According to r²SCAN+rVV10, Y3Se4 in C2/m has a ρ of 5.14 g/cm³, an energy above the convex hull of competing phases of -6 meV per atom, an E$_{coh}$ of 5.59 eV per atom and a density of states at the Fermi level of 0.27 per eV per atom.

At the HSE06, on the structure from r²SCAN, of the electrons alone, at long wavelengths level, AlN in P6$_1$22 shows a HSE06-calculated refractive-index anisotropy Δn of 0.017 and a HSE06 refractive index of 1.880. As measured, AlN (P63mc) has a refractive index of 2.15 (infrared).

At the r²SCAN+rVV10 level, YBiTe in I4/mmm shows a ρ of 7.95 g/cm³, an energy above the convex hull of competing phases of 11 meV per atom, an E$_{coh}$ of 4.32 eV per atom and a density of states at the Fermi level of 0.11 per eV per atom.

At the r²SCAN+rVV10 level, Ir$_2$Te$_5$ in P$\bar{1}$ shows a formation energy per atom of -0.28 eV per atom.

According to hybrid DFT (HSE06), RbPrCdSe$_3$ in Cmcm (remark: 4f levels left out) has a calculated energy gap of 2.85 eV.

According to hybrid DFT (HSE06), HgSiF6 in Fm-3m (remark: or more) has a smallest HSE06 direct gap between the first and second conduction bands near the band edge of 3 eV and a smallest HSE06 direct gap between the first and second conduction bands near the band edge (up to 5 eV) of 5.00 eV.

At the hybrid DFT (HSE06) level, HfTiO$_4$ in P$\bar{1}$ shows a calculated smallest valence-to-conduction band separation at the same k-point of 5.05 eV and a calculated E$_{gap}$ with SO coupling of 4.91 eV. In the lab, HfTiO4 (orthorhombic, Pbcn) shows an optical gap of 3.42 eV (film, annealed, indirect allowed transition, XPS Hf:Ti 0.38:0.62, optical absorption).

According to r²SCAN+rVV10, Ba$_4$As$_2$Se in I$\bar{4}$2d has a K$_0$ of 35 GPa.

According to r²SCAN+rVV10, ScHf$_3$S$_6$ in C2/m has a net magnetic moment μ of 0.00 Bohr magnetons per atom.

At the HISS level, GaSi$_2$PO$_2$N$_4$ in P1 shows a band gap calculated with HISS of 7.07 eV and a calculated E$_g$^dir − E$_g$ (HISS) of 0.14 eV.

According to r²SCAN+U, Zn3Mn5O8 in P-4 has a strongest IR peak wavenumber of 390 cm⁻¹, an IR intensity of the strongest mode of 5314 km/mol per formula unit, a volume-normalised total infrared band strength of 40.16 km/mol per Å³, a relative contribution of the strongest band to the total infrared intensity of 65 % and a highest zone-centre vibrational wavenumber excluding the longitudinal-optical (LO) shift of 545 cm⁻¹.

According to Boltzmann equation in the hybrid HSE06, Be$_2$PN$_3$ in Imm2 (temperature: 300) has a mean phonon thermal conductivity at 300 K from Boltzmann transport with the HSE06 hybrid functional of 205.95 W m-1 K-1, a lattice thermal conductivity along the least conductive direction at 300 K (BTE, HSE06) of 148.68 W m-1 K-1, a lattice thermal conductivity anisotropy ratio κ$_{max}$/κ$_{min}$ at 300 K (BTE, HSE06) of 2.12, a mode-averaged relative phonon linewidth ⟨Γ/ω⟩ (HSE06 + BTE, 300 K) of 0.16 % and a coherence fraction κ$_C$/κ$_L$ at 300 K (HSE06, BTE) of 0.13 %.